First-principles data

rev-vdW-DF2 predicts that RuO3 adsorbed on Ru(10-15) has a shortest bond from adsorbate Ru to surface Ru of 2.60 Å, a minimum bond length from adsorbed-species oxygen to surface ruthenium of 1.85 Å and a maximum Ru-O bond length within the adsorbate of 2.03 Å.